| formula | case | method | remark | result |
|---|---|---|---|---|
| atomic H coadsorbed with a pre-existing Si adlayer (14.5 atoms nm⁻²) on Si-terminated tetragonal MoSi₂(112) | 1.24 nm² surface supercell | rev-vdW-DF2 | the layer is metastable | shortest bond from adsorbate H to surface Si 1.50 Å |
| atomic H adsorbed on Si-terminated tetragonal WSi2(112) | - | rev-vdW-DF2 | - | shortest bond from adsorbate H to surface Si 1.51 Å |
| atomic H on the mixed Ni/Si-terminated NiSi(111) surface | - | rev-vdW-DF2 | - | shortest bond from adsorbate H to surface Si 1.50 Å |
| surface-bound H atom on Si-terminated TaSi₂(101̄2) | - | rev-vdW-DF2 | - | shortest bond from adsorbate H to surface Si 1.64 Å; shortest bond from adsorbate H to surface Ta 2.03 Å |
| NbH3Cp2 adsorbed on Si-terminated NbSi2(10-12) precovered with 4.9 I per nm² | 2.05 nm² cell | rev-vdW-DF2 | the surface itself rearranges | shortest bond from adsorbate H to surface Si 1.73 Å; longest Nb-C bond length within the adsorbate 2.41 Å; longest C-C bond length within the adsorbate 1.43 Å; longest Nb-H bond length within the adsorbate 1.95 Å |
| atomic H adsorbed on Rh(211) precovered with 20.6 Si per nm² | 1.07 nm² cell | rev-vdW-DF2 | the surface itself rearranges; the layer rearranges into a lower form than its reference | shortest bond from adsorbate H to surface Si 1.51 Å |